At the LAK on r2SCAN geometries level, a Zn atom (bonded to 4 O; 2.79 Å from the defect) at interstitial H (charge -1; as H on metal; nearest metals Ga at 1.7 Å, Zn at 1.7 Å, Zn at 2.8 Å, Ga at 3.1 Å and Zn at 3.2 Å) in a-InGaZnO4 (remark: such values missed their lab check; a learned potential made the glass; usually not the lowest form at this charge) shows a quadrupole coupling C_Q of ⁶⁷Zn of -21.5 MHz.